According to PET-OMat-S+D3(BJ) (machine-learned potential), a neutral Te vacancy defect (VTe) (site 5 of 6) in TaTe3 (P21/m, No. 11) (32-site supercell, μ_Ta at the Ta-rich limit) has a formation energy of 1.88 eV. At the DFT-LDA level, a neutral Te vacancy defect (VTe) (site 2 of 4) in MgCd6Se3Te4 (R3m, No. 160) (42-atom supercell, elemental reference states) (remark: doubtful: it includes the strain energy of another functional's geometry) shows a formation energy of 2.95 eV. According to PET-OMat-S (machine-learned potential), a neutral Nb vacancy defect (VNb) (next to 2 Ge, 2 Nb, 6 Si and 2 Ti) in ordered TiNbSi1.25Ge0.75 (Pm, No. 6) (32-atom supercell, elemental reference states) has a formation energy of 1.72 eV. According to PET-OMAD-S (machine-learned potential), a neutral Sc-on-Pd antisite (next to 4 Ga, 3 Mg and 1 Sc) in MgScPd4Ga2 (R-3m) (32-atom cell, from the pure elements) has a formation energy of 0.94 eV.